Simulation summary

1. W(110) (clean surface), reaction Ru(EtCp)2 → C14H17Ru* + H* (by C-H scission; Ru(EtCp)2 = bis(ethylcyclopentadienyl)ruthenium), in-plane cell area 1.13 nm²: RPBE//r²SCAN+rVV10 (remark: r2SCAN+rVV10 missed its lab check on barriers; crowded by its periodic images) ΔETS (vs. separated reactants) -0.52 eV
2. amorphous Al2O3 surface bearing 7.2 OH groups per nm², reaction MoCl5 → MoCl4* + Cl* at a full inhibitor layer of ethanol (bound by EtOH + OH* → C2H5O* + H2O; 5.4 per nm²), less one molecule per cell,, in-plane cell area 1.11 nm²: HSE06-D3(BJ)//r²SCAN+rVV10 (remark: not checked against measurements; from a constrained structure, not a true saddle; one patch of a glass that a learned potential made; the slab has a lower form; the true top may be higher) ΔETS (vs. separated reactants) 1.12 eV, barrier height measured from the adsorbed state 2.08 eV, inhibitor-induced shift in transition-state energy (inhibited minus uninhibited surface, each at its best site) 3.08 eV
3. amorphous SiO2 surface bearing 4.1 OH groups per nm², reaction O-[C3H9Si]* + RuCp2 → O-Ru(C5H5)* + [C3H9Si]C5H5 (RuCp2 = bis(cyclopentadienyl)ruthenium) at a full inhibitor layer of (dimethylamino)trimethylsilane (bound by SiMe3(NMe2) + H* → SiC3H9* + C2H7N; 2.8 per nm²), in-plane cell area 1.45 nm²: rev-vdW-DF2//r²SCAN+rVV10 (remark: not checked against measurements; a higher saddle may lie on the way; one patch of a glass that a learned potential made; the slab has a lower form) ΔETS (vs. separated reactants) 3.63 eV, barrier height measured from the adsorbed state 4.08 eV
4. Ru(0001) (clean surface), reaction HfCp(NMe2)3 → C11H22HfN3* + H* (by C-H scission; HfCp(NMe2)3 = (cyclopentadienyl)tris(dimethylamido)hafnium) at a full inhibitor layer of 1-hexyne (bound by BuCCH → C6H9* + ½ H2; 6.3 per nm²), less one molecule per cell,, in-plane cell area 1.57 nm²: optB88-vdW//r²SCAN+rVV10 (remark: not checked against measurements; from a constrained structure, not a true saddle) ΔETS (vs. separated reactants) 4.62 eV, barrier height measured from the adsorbed state 5.40 eV, inhibitor-induced shift in transition-state energy (inhibited minus uninhibited surface, each at its best site) 6.80 eV
5. a-Si3N4 with 4.3 NH2/nm² and 4.3 NH/nm², reaction N-H* + HfI4 → N-HfI3* + HI at a full inhibitor layer of acetic acid (bound by AcOH + NH2* → C2H3O2* + NH3; 4.3 per nm²), in-plane cell area 1.16 nm²: HSE06-D3(BJ)//r²SCAN+rVV10 (remark: not checked against measurements; its edge-sharing tetrahedra may be unusually reactive; one patch of a glass that a learned potential made; the slab has a lower form) ΔETS (vs. separated reactants) 0.08 eV, barrier height measured from the adsorbed state 1.68 eV, inhibitor-induced shift in transition-state energy (inhibited minus uninhibited surface, each at its best site) 1.90 eV, reaction energy from the separated reactants to the adsorbed products -0.44 eV, overall energy change of reaction from isolated reactants to isolated products -0.35 eV
6. bare TiN(100), reaction HfCl4 → HfCl4* (between the inhibitors) at a full inhibitor layer of acetylacetone (enol) (bound by Hacac → C5H7O2* + ½ H2; 3.4 per nm²), less one molecule per cell,, 1.78 nm² cell: r²SCAN+rVV10 (remark: not checked against measurements; the top may be a constrained point on the way into the layer) ΔETS (vs. separated reactants) -1.12 eV
7. amorphous HfO2 surface bearing 6.7 OH groups per nm², reaction HfCl4 → HfCl3* + Cl* at a full inhibitor layer of trimethoxy(phenyl)silane (bound by SiPh(OMe)3 + H* → SiC8H11O2* + CH4O; 2.5 per nm²), in-plane cell area 1.19 nm²: r²SCAN+rVV10 (remark: not checked against measurements; an unconfirmed saddle; one patch of a glass that a learned potential made) ΔETS (vs. separated reactants) 0.94 eV, barrier height measured from the adsorbed state 1.93 eV, inhibitor-induced shift in transition-state energy (inhibited minus uninhibited surface, each at its best site) 3.21 eV
8. Mo(110) (clean surface), reaction MoCl5 → MoCl4* + Cl* at a full inhibitor layer of CF3COOH (bound by CF3COOH → C2OF3* + O* + ½ H2; 3.9 per nm²), less one molecule per cell,, in-plane cell area 1.54 nm²: optB88-vdW//r²SCAN+rVV10 (remark: not checked against measurements; from a constrained structure, not a true saddle; the inhibitors move aside, over an unknown barrier) ΔETS (vs. separated reactants) -1.54 eV, barrier height measured from the adsorbed state 0.24 eV
9. bare Cu(111), reaction HfCl4 → HfCl3* + Cl* at a full inhibitor layer of ethanol (bound by EtOH → C2H5O* + ½ H2; 4.7 per nm²), less one molecule per cell,, 1.48 nm² cell: optB88-vdW//r²SCAN+rVV10 (remark: not checked against measurements; the inhibitors move aside, over an unknown barrier) ΔETS (vs. separated reactants) -1.90 eV, inhibitor-induced shift in transition-state energy (inhibited minus uninhibited surface, each at its best site) -1.19 eV, reaction energy from the separated reactants to the adsorbed products -1.95 eV